Simulation summary

formula  space group  case  measured  functional  remark  formation energy per atom [eV atom⁻¹]
W<sub>2</sub>Se<sub>3</sub>Te  No. 12  -  -  MACE-MPA-0+D3(BJ) (machine-learned potential)  -  -0.46
CsK<sub>5</sub>Cl<sub>6</sub>  No. 12  -  -  PBEsol+D3(BJ)  doubtful: it includes the strain energy of another functional's geometry  -2.08
WMn  No. 35  -  -  MACE-MPA-0 (machine-learned potential)  -  0.10
Ga<sub>6</sub>Se<sub>3</sub>TeS<sub>2</sub>  -  free-standing 2D crystal  -  r2SCAN  -  -0.67
galena (PbS)  -  -  formation enthalpy = -100.4 kJ/mol (298 K)  MACE-MPA-0 (machine-learned potential)  -  -0.54
In<sub>3</sub>Al<sub>2</sub>BN<sub>6</sub>  No. 157  -  -  PET-OMAD-S (machine-learned potential)  -  -0.43
Mn<sub>4</sub>S<sub>5</sub>O<sub>3</sub>  No. 6  -  -  PBEsol  not the ground state  -0.90
W<sub>3</sub>MoSe<sub>8</sub>  No. 6  -  -  PBE  doubtful: it includes the strain energy of another functional's geometry  -0.47
ScInN<sub>2</sub>  No. 123  -  -  PBEsol  -  -0.90
BaSrZr<sub>2</sub>O<sub>6</sub>  No. 225  -  -  PBE  -  -3.27
InCu<sub>3</sub>O<sub>2</sub>  No. 166  -  -  PBE+D3  doubtful: it includes the strain energy of another functional's geometry  -0.41
HfZr<sub>3</sub>C<sub>2</sub>N<sub>2</sub>  No. 65  -  -  PBE  -  -1.39
MgNi<sub>4</sub>S<sub>6</sub>  No. 148  -  -  PBEsol  -  -0.50
TlPbI<sub>3</sub>  No. 63  -  -  PET-OMAD-S (machine-learned potential)  -  -0.75
Ni<sub>4</sub>BiAs<sub>3</sub>P<sub>4</sub>  No. 1  -  -  PBEsol  -  -0.28
InGa<sub>2</sub>Al<sub>2</sub>As<sub>2</sub>P<sub>3</sub>  No. 8  -  -  MACE-MPA-0 (machine-learned potential)  -  -0.43
TiNbGe<sub>2</sub>  No. 65  -  -  PW91  doubtful: it includes the strain energy of another functional's geometry  -0.32
MnFeGe<sub>4</sub>  No. 97  -  -  PBEsol  -  -0.15
TiMoN<sub>2</sub>  No. 164  -  -  LDA  doubtful: it includes the strain energy of another functional's geometry  -1.42
Hf<sub>4</sub>CN<sub>3</sub>  No. 65  -  -  PET-OMAD-S (machine-learned potential)  -  -1.76
Cd<sub>3</sub>HgSe<sub>4</sub>  No. 7  -  -  PET-OMat-S (machine-learned potential)  -  -0.51
TaNb<sub>2</sub>C<sub>3</sub>  No. 164  -  -  PET-MAD-S 1.6 (machine-learned potential)  -  -0.71
TiSnSe<sub>4</sub>  No. 12  free-standing 2D crystal, 1-layer slab  -  MACE-MPA-0 (machine-learned potential)  doubtful: it includes the strain energy of another functional's geometry  -0.68
Pd<sub>6</sub>SiGe<sub>2</sub>  No. 174  -  -  r2SCAN  doubtful: it includes the strain energy of another functional's geometry  -0.57
TiTaNbC<sub>3</sub>  No. 156  -  -  r2SCAN  -  -0.85
Sn<sub>9</sub>Pb<sub>3</sub>O<sub>16</sub>  No. 21  -  -  PBEsol  -  -1.22
HfSnS<sub>2</sub>Se<sub>2</sub>  No. 6  -  -  LDA  doubtful: it includes the strain energy of another functional's geometry  -0.91
Ba<sub>4</sub>Ru<sub>2</sub>TaNbO<sub>12</sub>  No. 139  -  -  r2SCAN  doubtful: it includes the strain energy of another functional's geometry  -2.73
Ag<sub>6</sub>AsPS<sub>6</sub>  No. 146  -  -  PBEsol  -  -0.10
NbWSn2S8  Cm  sheet, 1 layer  -  optB86b-vdW  doubtful: it includes the strain energy of another functional's geometry  -0.47
LaYRe<sub>4</sub>Si<sub>2</sub>C<sub>2</sub>  No. 38  -  -  PW91  doubtful: it includes the strain energy of another functional's geometry  -0.46
L12 NbZn<sub>3</sub>  -  -  -  r2SCAN  doubtful: it includes the strain energy of another functional's geometry  -0.20